Simulation summary

monoclinic Ti2Mo6CN3 (No. 5); r²SCAN-L; density of states within about 0.4 eV of the Fermi energy 0.479 states/eV per atom
monoclinic In4BN2As3 (No. 8); TM; density of states within about 0.4 eV of the Fermi energy 0.160 states/eV per atom
monoclinic SrH2PbO2Br2 (0 1 0) (No. 8), 10.1 Å thick film; TM (remark: doubtful: it includes the strain energy of another functional's geometry); γ_surf 0.5 J m⁻²
orthorhombic Ir5RhPt2Al8 (No. 69); PET-OMat-S (machine-learned potential); transverse elastic wave velocity in the polycrystal 2.812 km/s; elastic Debye temperature θ_D 388.2 K
cubic NaSr2O6At (No. 225); GGA-PBEsol (remark: doubtful); mean clamped-ion dielectric constant 3.795; direction-averaged n(0) 1.948
monoclinic Pt4Au (No. 12); r²SCAN; density of states within about 0.4 eV of the Fermi energy 1.205 states/eV per atom; shear modulus (VRH average) 48.50 GPa; Hill-averaged Young's modulus 136.4 GPa; isotropic Poisson ratio (VRH) 0.406; longitudinal wave velocity of the polycrystalline aggregate 3.855 km/s; transverse elastic wave velocity in the polycrystal 1.532 km/s
triclinic CuAu2Sn4 (No. 2); r²SCAN; cell parameter a 4.211 Å; length of lattice vector b 7.022 Å; c lattice constant 6.708 Å; volumetric mass density 9.818 g cm⁻³; average nearest-neighbour interatomic distance 2.698 Å; average distance from Cu to its 8 nearest neighbors 2.705 Å
Mg2Eu, film with its surfaces parallel to the (10-10) planes, thickness ~11 Å, Y replacing the outermost Eu atoms; GGA-PBEsol; net spin moment 1.2 μB per atom
triclinic NbGa5Se9 (No. 1), intermediate pair configuration; PBEsol0; calculated largest gap near E_F 1.922 eV; calculated energy gap between occupied and unoccupied states 1.922 eV; net spin magnetization integrated over the cell 4 Bohr magnetons; maximum site-projected spin moment 1.278 Bohr magnetons
tetragonal Ca4Mg (0 0 1) (No. 114), 7.7 Å thick film; r²SCAN; average nearest-neighbour interatomic distance 3.386 Å; extent of the slab's atomic coordinates along the surface normal 5.955 Å; shortest interatomic distance 3.368 Å
Sc2InN (Cmcm), (001) surface, 6.7 Å film; MS1 (remark: doubtful: it includes the strain energy of another functional's geometry); γ_surf 1.0 J m⁻²
hexagonal BaO (barium oxide) (No. 194), (10-10) slab, 11.7 Å thick film; HSE06; calculated minimum direct band gap 2.764 eV; vs expt.: bulk BaO (NaCl type, Fm-3m): smallest direct gap = 3.98 eV (single crystal, 2 K, direct gap at X point)
cubic Mn2CoSn (No. 216), Fe substitutional on Sn (Fe_{Sn}), 25% Fe doping; PBEsol+DMFT; maximum dynamically screened moment of a d shell in the paramagnetic state 3.475 Bohr magnetons; max. instantaneous d moment 3.631 Bohr magnetons
rhombohedral Sn2Se3 (tin sesquiselenide) (No. 167), (0001) slab, 9.7 Å thick film; HSEsol (remark: doubtful: this k-mesh is coarse for a metal); WF 4.8 eV
rhombohedral Cd2Zn2Se3Te (No. 160); Stillinger-Weber (force field); cell volume per atom 27 A^3/atom
cubic Cu6BiO8 (No. 225), neutral Bi self-interstitial (Bi_{i}), supercell of 30 atoms; HSE06; density of states within about 0.4 eV of the Fermi energy 0.488 states/eV per atom